wurtzite GaN, complex of a manganese atom occupying a gallium lattice site and a fluorine atom occupying a nitrogen lattice site, lowest-energy structure taken separately for each charge by DD-r2SCAN (remark: not checked against measurements) => lowest principal elastic dipole moment at charge +2 and EF = Ev (positive sign: defect expands the lattice) 0.1 eV, intermediate principal value of the elastic dipole tensor (positive = expansive) for charge state +2, Fermi level at the VBM 12.6 eV, maximum eigenvalue of the elastic dipole tensor Pij for q = +2 and EF = E_VBM (positive = expansive) 15.4 eV
rock-salt MgO, complex of an interstitial hydrogen atom and a titanium atom occupying a magnesium lattice site, charge -1, spin 1, about C3v symmetry, nucleus: O with 6 Mg at 2.00 to 2.23 Å and 1 H at 2.05 Å, 3.74 Å from the atom with the most spin by r2SCAN on HSE06 geometries (remark: in a test radical the isotropic part was over 25% off the all-electron value) => isotropic ¹⁷O HFCC 3.70 MHz, uniaxial hyperfine constant b of the oxygen-17 nucleus (A∥ = a + 2b) 0.36 MHz